Simulation summary

compound	space group	system	method	remark	result
C1 Si1	P6_3mc	phosphorus on the carbon sublattice at a threading edge dislocation with b = 1/3⟨11-20⟩, 4H polytype, Burgers vector 1/3⟨11-20⟩, line along [0001], glide plane (1-100), lowest core structure found, one defect per 10.1 Å of line	r²SCAN	this method missed its lab check in Si; may not be converged with the cell's size; a better reconstructed core would probably bind less	binding energy to the dislocation (positive if they attract, Fermi level at mid-gap, charge 0 at the core and +1 in the bulk) 4.02 eV; binding energy to the dislocation (positive if they attract, charge +1) 3.61 eV
Si	Fd-3m	chromium replacing silicon at the Shockley partial of 90° character, Burgers vector 1/6⟨112⟩, line along ⟨110⟩, glide plane (111), core structure: glide set, with the double-period reconstruction, one defect per 15.4 Å of line	HSE06 on r2SCAN geometries	the same calculation in r2SCAN missed its lab check	binding energy to the dislocation (positive if they attract, Fermi level 0.09 eV above the valence band) 0.59 eV; binding energy to the dislocation (positive if they attract, Fermi level 0.97 eV above the valence band) 1.16 eV
Ta	Im-3m	Ta-site Zn at an edge dislocation with b ∥ ⟨100⟩, Burgers vector ⟨100⟩, line along ⟨011⟩, glide plane (011), one defect per 9.3 Å of line	PBEsol	the same calculation in r2SCAN missed its lab check	binding energy to the dislocation (positive if they attract) 1.43 eV
Se1 Zn1	F-43m	substitutional As on the Se site at the Zn-core 30° Shockley partial, Burgers vector 1/6⟨112⟩, line along ⟨110⟩, glide plane (111), core structure: glide set, unreconstructed, one defect per 16.0 Å of line	HSE06 on r2SCAN geometries	the same calculation in r2SCAN missed its lab check in Si; includes the potential of a charged line, which depends on the cell	binding energy to the dislocation (positive if they attract, Fermi level 0.62 eV above the valence band) 0.72 eV; binding energy to the dislocation (positive if they attract, Fermi level 2 eV above the valence band) 0.72 eV
GaSb	F-43m	Mg on Ga's site at the Ga core of the 90° Shockley partial, Burgers vector 1/6⟨112⟩, line along ⟨110⟩, glide plane (111), core structure: glide set, with the double-period reconstruction, one defect per 17.3 Å of line	HSE06 on r2SCAN geometries	the same calculation in r2SCAN missed its lab check in Si; includes the potential of a charged line, which depends on the cell; an electronic state is unsure	binding energy to the dislocation (positive if they attract, Fermi level 0.1 eV above the valence band) 0.60 eV; binding energy to the dislocation (positive if they attract, Fermi level 0.68 eV above the valence band) 0.20 eV
In1 P1	F-43m	Se_P at the P core of the 90° Shockley partial dislocation, Burgers vector 1/6⟨112⟩, line along ⟨110⟩, glide plane (111), core structure: glide set, with the double-period reconstruction, one defect per 16.7 Å of line	HSE06 on r2SCAN geometries	the same calculation in r2SCAN missed its lab check in Si; only the best place tried, as it's hardly bound or is repelled; includes the potential of a charged line, which depends on the cell	binding energy to the dislocation (positive if they attract, charge +1) -0.15 eV
GaAs	F-43m	Ni on Ga's site at the As core of the 30° Shockley partial, Burgers vector 1/6⟨112⟩, line along ⟨110⟩, glide plane (111), core structure: glide set, with its core atoms paired along the line, one defect per 16.0 Å of line	r²SCAN	this method missed its lab check in Si; includes the potential of a charged line, which depends on the cell	binding energy to the dislocation (positive if they attract, Fermi level 0.1 eV above the valence band) 0.50 eV; binding energy to the dislocation (positive if they attract, Fermi level 0.65 eV above the valence band) 0.61 eV
Cd1 Te1	F-43m	Te vacancy at the Cd-core 30° Shockley partial, Burgers vector 1/6⟨112⟩, line along ⟨110⟩, glide plane (111), core structure: glide set, unreconstructed, one defect per 18.5 Å of line	r²SCAN	this method missed its lab check in Si	binding energy to the dislocation (positive if they attract, Fermi level 0.36 eV above the valence band) -0.12 eV; binding energy to the dislocation (positive if they attract, Fermi level 1.12 eV above the valence band) 0.96 eV
GaP	F-43m	Si on Ga's site at the Ga core of the Lomer edge dislocation, Burgers vector 1/2⟨110⟩, line along ⟨110⟩, glide plane (001), core structure: 5/7 ring, one defect per 15.4 Å of line	HSE06 on r2SCAN geometries	the same calculation in r2SCAN missed its lab check in Si; includes the potential of a charged line, which depends on the cell; the crystal between the cell's cores is strongly sheared	binding energy to the dislocation (positive if they attract, Fermi level 0.5 eV above the valence band) 1.19 eV; binding energy to the dislocation (positive if they attract, Fermi level 1.59 eV above the valence band) 1.19 eV
Al1 Sb1	F-43m	substitutional Ge on the Al site at the Sb-core 90° Shockley partial, Burgers vector 1/6⟨112⟩, line along ⟨110⟩, glide plane (111), core structure: glide set, with the double-period reconstruction, one defect per 17.5 Å of line	HSE06 on r2SCAN geometries	the same calculation in r2SCAN missed its lab check in Si; includes the potential of a charged line, which depends on the cell	binding energy to the dislocation (positive if they attract, Fermi level at mid-gap, charge -2 at the core and +1 in the bulk) 0.63 eV; binding energy to the dislocation (positive if they attract, charge +1) -0.03 eV; binding energy to the dislocation (positive if they attract, charge -1) 1.43 eV
BAs	F-43m	Fe on B's site at the As core of the 90° Shockley partial, Burgers vector 1/6⟨112⟩, line along ⟨110⟩, glide plane (111), core structure: glide set, with the double-period reconstruction, one defect per 13.5 Å of line	dielectric-dependent r2SCAN hybrid on r2SCAN geometries	the same calculation in r2SCAN missed its lab check in Si; the core shifts or is rebuilt, so it depends on the defects' spacing; includes the potential of a charged line, which depends on the cell	binding energy to the dislocation (positive if they attract, Fermi level 46% of the way up the gap, charge -2 at the core and -1 in the bulk) 2.97 eV
GaN	P63mc	Na on Ga's site at the threading edge (a-type) dislocation, Burgers vector 1/3⟨11-20⟩, line along [0001], glide plane (1-100), core structure: 5/7 ring, one defect per 10.4 Å of line	dielectric-dependent r2SCAN hybrid on r2SCAN geometries	the same calculation in r2SCAN missed its lab check in Si	binding energy to the dislocation (positive if they attract, Fermi level 51% of the way up the gap, charge +1 at the core and -2 in the bulk) 2.43 eV
C	Fd-3m	interstitial Li at the Lomer edge dislocation, Burgers vector 1/2⟨110⟩, line along ⟨110⟩, glide plane (001), core structure: 5/7 ring, one defect per 10.1 Å of line	r²SCAN	this method missed its lab check in Si; the crystal between the cell's cores is strongly sheared	binding energy to the dislocation (positive if they attract, Fermi level 0.05 eV above the valence band) 3.40 eV; binding energy to the dislocation (positive if they attract, Fermi level 3.5 eV above the valence band) 6.06 eV
O1 Zn1	P6_3mc	Sn substituting for Zn at a c-type threading screw dislocation (TSD), Burgers vector [0001], line along [0001], lowest core structure found, one defect per 10.4 Å of line	r²SCAN	this method missed its lab check in Si; the core shifts or is rebuilt, so it depends on the defects' spacing	binding energy to the dislocation (positive if they attract, Fermi level 0.1 eV above the valence band) 1.19 eV; binding energy to the dislocation (positive if they attract, Fermi level 1.17 eV above the valence band) 1.19 eV
Ge	Fd-3m	manganese replacing germanium at the Shockley partial of 90° character, Burgers vector 1/6⟨112⟩, line along ⟨110⟩, glide plane (111), core structure: glide set, with the double-period reconstruction, one defect per 16.1 Å of line	r²SCAN	this method missed its lab check in Si	binding energy to the dislocation (positive if they attract, Fermi level 0.02 eV above the valence band) 0.87 eV; binding energy to the dislocation (positive if they attract, Fermi level 0.24 eV above the valence band) 0.98 eV
Al1 N1	P6_3mc	Ge replacing Al at a mixed edge–screw threading dislocation with an a+c Burgers vector, Burgers vector 1/3⟨11-23⟩, line along [0001], glide plane (1-100), lowest core structure found, one defect per 10.0 Å of line	r²SCAN	this method missed its lab check in Si; may not be converged with the cell's size	binding energy to the dislocation (positive if they attract, Fermi level 0.9 eV above the valence band) 0.53 eV; binding energy to the dislocation (positive if they attract, Fermi level 3.58 eV above the valence band) 2.91 eV
Zr	P6_3/mmc	Sn_Zr at an edge ⟨a⟩ dislocation with a prismatic glide plane, Burgers vector 1/3⟨11-20⟩, line along [0001], glide plane (1-100), one defect per 10.2 Å of line	RPBE on PBEsol geometries	the same calculation in r2SCAN missed its lab check in other metals	binding energy to the dislocation (positive if they attract) 0.35 eV
Rh	Fm-3m	Ge_Rh at the 1/2⟨110⟩ edge dislocation, Burgers vector 1/2⟨110⟩, line along ⟨112⟩, glide plane (111), one defect per 9.3 Å of line	r2SCAN on PBEsol geometries	this method missed its lab check in other metals	binding energy to the dislocation (positive if they attract) 0.43 eV